| Formula | Space group | Case | Theory | Remark | Result |
|---|---|---|---|---|---|
| NbWB$_2$ | Pmc2$_1$, orthorhombic | - | DFT-r2SCAN | - | intrinsic resistivity at 300 K 20.5 μΩ·cm |
| AgHg$_2$GaSe$_2$S$_2$ | Cm, monoclinic | same cell size and shape as AgHg$_2$InSe$_2$S$_2$ | PET-MAD-S 1.6 (machine-learned potential) | without LO-TO splitting | highest optical phonon frequency at Γ 312 cm^-1 |
| NbWAu$_8$ | Cmmm, orthorhombic | - | DFT-HSE06 | - | density of electronic states g(E) within roughly 0.2 eV on either side of the Fermi level 0.357 states/eV per atom |
| Sr$_4$ZnO$_5$ | I4, tetragonal | - | DFT-r2SCAN | doubtful | m$_h$* (harmonic average over directions) 1.696 m_0 |
| NaLi$_2$BiCl$_6$ | R3, rhombohedral | - | DFT-PBEsol | without LO-TO splitting | highest optical phonon frequency at Γ 275 cm^-1 |
| Pt$_2$Pd$_2$Mg | Immm, orthorhombic | - | DFT-r2SCAN | - | V/N 15.2 Å3/atom |
| MgSc$_2$HfO$_6$ | R$\bar{3}$, rhombohedral | - | DFT (LDA) | - | elastic stiffness constant C$_{33}$ 153.7 GPa; elastic stiffness constant C$_{44}$ 47.62 GPa; Poisson's ratio (Voigt–Reuss–Hill average) 0.256; longitudinal acoustic velocity (polycrystalline average) 6.556 km s⁻¹; S-wave velocity of the polycrystalline material 3.752 km s⁻¹; Debye temperature (elastic) 548.4 K |
| Sc$_3$C | R$\bar{3}$c, rhombohedral | - | DFT-HSE06 | - | density of electronic states g(E) within roughly 0.2 eV on either side of the Fermi level 1.035 states/eV per atom |
| LiScC | F$\bar{4}$3m, cubic | uniaxially strained by +1% along [111] | PET-OMat-S (machine-learned potential) | - | V/N 12.6 Å3/atom |
| Ca$_2$Ga$_3$Si | Cm, monoclinic | - | DFT-PBEsol | - | V/N 20.2 Å3/atom |
| ordered Ta$_2$W$_{0.5}$Mo$_{0.5}$Cu | Amm2, orthorhombic | - | PET-OMAD-S (machine-learned potential) | - | formation energy per atom 0.01 eV atom⁻¹ |
| KCuH$_2$ | I$\bar{4}$2d, tetragonal | - | HSE12+SOC | - | conduction-band effective mass 0.40 m_0 |
| NaCuInGaTe4 | I-4 | - | vdW-DF-cx | - | V/N 32.7 Å3/atom |
| La2Ag2ZnHgGa4 | C222 | - | DFT-PBEsol | - | density of electronic states g(E) within roughly 0.2 eV on either side of the Fermi level 0.375 states/eV per atom |
| Li2CaGeSe2S2 | Fmm2 | - | PET-OMAD-S (machine-learned potential) | - | formation energy per atom -1.16 eV atom⁻¹ |
| Mo$_4$Ir$_3$Pt | Fmm2, orthorhombic | - | LAK | - | density of electronic states g(E) within roughly 0.2 eV on either side of the Fermi level 0.557 states/eV per atom |